DFT results

Crystal; Symmetry; System; Functional; Remark; Result
ZnRhF₆; R-3, #148; -; DFT-PBEsol; -; "density of states within about 0.2 eV of the Fermi level 0.825 states/eV per atom; spin polarisation near the Fermi level -95.31 %; largest spin moment on one atom 0.571 μB"
HfVW; P3m1, #156; cell parameters taken from TiVW; LAK; -; "density of states within about 0.2 eV of the Fermi level 0.984 states/eV per atom; mean Fermi velocity 3.283 10⁵ m/s"
YbPt₂Si₂; I4/mmm, #139; -; DFT-PBEsol; -; energy of formation -1.0 eV/atom
ScRh₂NiB; P4/mmm, #123; -; r2SCAN+SOC; -; density of states within about 0.2 eV of the Fermi level 0.056 states/eV per atom
MgZn₂CdTeSSe₂; Pm, #6; -; DFT-PBEsol; -; mean electron mass 0.11 m_e
Pb4SSeTe2; R-3m; -; PBEsol+SOC; doubtful: it includes the strain energy of another functional's geometry; energy of formation -0.4 eV/atom
HfTiSi; P-62m, #189; -; DFT-PBEsol; -; energy of formation -0.8 eV/atom
Mg₃ZnO₄; R-3m, #166; -; PET-OMat-S (machine-learned potential); -; volume 10 Å³/atom
Mn; R-3m; -; DFT-PBEsol; without LO-TO splitting; top optical phonon 294 cm-1
La₂Ti₂GeO₉; C2/m, #12; -; DFT-HSE06; -; energy of formation -3.1 eV/atom
V4B2SnGe; P-6m2; -; DFT-PBEsol; -; "lowest optical phonon at the zone centre (negative if imaginary) 90.39 cm⁻¹; resistivity from phonons at 300 K (in the basal plane) 25.67 μΩ cm; resistivity from phonons at 300 K (along c) 37.50 μΩ cm; electron-phonon coupling constant λ 0.381; electrons' mean free path at 300 K 5.402 nm"
Sr₃InPO₃; P6₃/mmc, #194; -; mTASK; doubtful; hole mass (harmonic mean over directions) 0.835 m_e